First-principles data

compound; space group; system; functional; remark; result
BiBr; No. 2; tin replacing bismuth (Sn_Bi) (site 1 of 4), 1 out of 16; r2SCAN+D3(BJ); -; "total magnetic moment per cell 1 μ_B; largest local spin magnetic moment μ_spin 0.247 μ_B"
beta-MgMoO4; C2/m; Ta substituting for Mg (site 2 of 2), 1 in 4; GGA-PBEsol; -; "total magnetic moment per cell 3 μ_B; largest local spin magnetic moment μ_spin 0.390 μ_B"
pyrite-type PtN2; -; manganese replacing platinum (Mn_Pt), x_Mn = 12.5%; r2SCAN+SOC; -; "total magnetic moment per cell 3 μ_B; largest local spin magnetic moment μ_spin 3.196 μ_B; largest magnitude of the atomic orbital moment μL 0.005 μ_B"
Mg2ZrSnO6; No. 146; neutral magnesium vacancy defect (Vac_Mg) (site 1 of 2), 40-atom host supercell; EV93; -; "total magnetic moment per cell 2 μ_B; largest local spin magnetic moment μ_spin 0.241 μ_B"
CoSO4; Pnma; N substituting for O (3-fold site), 1 in 32; r²SCAN; not the ground state; "total magnetic moment per cell 25 μ_B; largest local spin magnetic moment μ_spin 2.800 μ_B"
tavorite LiFeSO4F; -; tellurium replacing sulfur (Te_S), 1 out of 4; GGA-PBEsol; doubtful; "total magnetic moment per cell 0.391 μ_B; largest local spin magnetic moment μ_spin 3.548 μ_B"
Al2TaNbO8; No. 5; neutral aluminum vacancy defect (Vac_Al) (site 1 of 2), 24-atom host supercell; TPSS; -; "total magnetic moment per cell 3 μ_B; largest local spin magnetic moment μ_spin 0.613 μ_B"
AcScTeO6; P312; neutral Sc interstitial, 27-atom cell; GGA-PBEsol; -; "total magnetic moment per cell 1 μ_B; largest local spin magnetic moment μ_spin 0.154 μ_B"
BeCu2I4; No. 121; magnesium replacing copper (Mg_Cu), 1 out of 10; r²SCAN; -; total magnetic moment per cell 1 μ_B
Cu2ZnGaTe4; No. 121; manganese replacing copper (Mn_Cu), 1 out of 8; HSE; doubtful: the k-mesh, or the interpolation on it, may be too coarse; total magnetic moment per cell 4.194 μ_B
scheelite CaWO4; -; yttrium replacing calcium (Y_Ca), x_Y = 25%; PBEsol+SOC; -; "total magnetic moment per cell 0.965 μ_B; largest local spin magnetic moment μ_spin 0.278 μ_B; largest magnitude of the atomic orbital moment μL 0.005 μ_B"
alpha-quartz SiO2; -; iron replacing silicon (Fe_Si), 1 out of 9; r²SCAN; -; "total magnetic moment per cell 4 μ_B; largest local spin magnetic moment μ_spin 3.106 μ_B"
stannite-type Cu2ZnSiTe4; -; cobalt replacing silicon (Co_Si), 1 out of 4; GGA-PBEsol; doubtful: the moment doesn't fit the electron count, so bands are partly filled on this k-mesh; "total magnetic moment per cell 2.111 μ_B; largest local spin magnetic moment μ_spin 1.483 μ_B"
sinoite (Si2N2O); -; antimony replacing oxygen (Sb_O), x_Sb = 8.33%; r²SCAN; -; "total magnetic moment per cell 1 μ_B; largest local spin magnetic moment μ_spin 0.301 μ_B"
Mg3Cd3S4Te2; No. 156; bismuth replacing tellurium (Bi_Te) (next to 1 Cd and 3 Mg), 1 out of 8; TPSS; doubtful: the moment doesn't fit the electron count, so bands are partly filled on this k-mesh; "total magnetic moment per cell 0.559 μ_B; largest local spin magnetic moment μ_spin 0.200 μ_B"
In4P2AsSb; No. 6; neutral phosphorus vacancy defect (Vac_P) (site 4 of 4), 32-atom host supercell; BEEF-vdW; doubtful; "total magnetic moment per cell 0.480 μ_B; largest local spin magnetic moment μ_spin 0.051 μ_B"
wurtzite MgSe; -; platinum replacing magnesium (Pt_Mg), 1 out of 24; DFT-LDA; -; "total magnetic moment per cell 2 μ_B; largest local spin magnetic moment μ_spin 0.959 μ_B"
GdAlO3 perovskite; Pnma; Ge substituting for Al, 1 in 8; r²SCAN; -; "total magnetic moment per cell 55 μ_B; largest local spin magnetic moment μ_spin 6.646 μ_B"
BPSe4; No. 16; arsenic replacing selenium (As_Se) (site 1 of 2), 1 out of 32; rVV10; doubtful: the cell isn't fully relaxed; "total magnetic moment per cell 0.000 μ_B; largest local spin magnetic moment μ_spin 0.000 μ_B"
RaFeTeO6; No. 149; neutral oxygen vacancy defect (Vac_O), 27-atom host supercell; r²SCAN; -; "total magnetic moment per cell 8 μ_B; largest local spin magnetic moment μ_spin 3.032 μ_B"
Sr2SeBr2; -; tellurium replacing bromine (Te_Br) in a sheet, 1 out of 14; r2SCAN+D3(BJ); -; "total magnetic moment per cell 1 μ_B; largest local spin magnetic moment μ_spin 0.658 μ_B"
MAX-phase Nb2GaC; -; iron replacing gallium (Fe_Ga), x_Fe = 12.5%; WC; doubtful; total magnetic moment per cell 2.491 μ_B
GeS2; P42/nmc; V substituting for Ge, 1 in 8; mTASK; -; "total magnetic moment per cell 1 μ_B; largest local spin magnetic moment μ_spin 1.403 μ_B"
β-InSe; -; iridium replacing selenium (Ir_Se), 1 out of 16; DFT-LDA; doubtful; "total magnetic moment per cell 0.001 μ_B; largest local spin magnetic moment μ_spin 0.000 μ_B"
Ca4Al6O13; I-43m; Ag substituting for Ca, 1 in 8; GGA-PBEsol; -; "total magnetic moment per cell 0.999 μ_B; largest local spin magnetic moment μ_spin 0.373 μ_B"
hexagonal perovskite BaNiO3; -; molybdenum replacing nickel (Mo_Ni), 1 out of 6; SOGGA; -; "total magnetic moment per cell 2.001 μ_B; largest local spin magnetic moment μ_spin 0.611 μ_B"
CrFCl2; No. 71; sulfur replacing chlorine (S_Cl), 1 out of 16; r2SCAN+rVV10; -; "total magnetic moment per cell 1 μ_B; largest local spin magnetic moment μ_spin 2.522 μ_B"
RbTlC2O6; No. 148; neutral thallium vacancy defect (Vac_Tl), 40-atom host supercell; GGA-PBEsol; -; "total magnetic moment per cell 3 μ_B; largest local spin magnetic moment μ_spin 0.147 μ_B"
Mg6TiO8; No. 225; antimony replacing magnesium (Sb_Mg), 1 out of 24; MS-B86bl; doubtful; total magnetic moment per cell 1 μ_B
spinel Ni2GeO4; -; silicon replacing nickel (Si_Ni), 1 out of 8; GGA-PBEsol; doubtful: the moment doesn't fit the electron count, so bands are partly filled on this k-mesh; "total magnetic moment per cell 12.21 μ_B; largest local spin magnetic moment μ_spin 1.473 μ_B"
Y3ScO6; No. 148; nickel replacing scandium (Ni_Sc) (site 1 of 2), 1 out of 4; PBEsol+U; -; "total magnetic moment per cell 3 μ_B; largest local spin magnetic moment μ_spin 2.113 μ_B"
MnZnCr4S8; No. 216; neutral zinc antisite on the chromium site (Zn_Cr), 28-atom host supercell; GGA-PBEsol; doubtful: the moment doesn't fit the electron count, so bands are partly filled on this k-mesh; "total magnetic moment per cell 11.08 μ_B; largest local spin magnetic moment μ_spin 3.614 μ_B"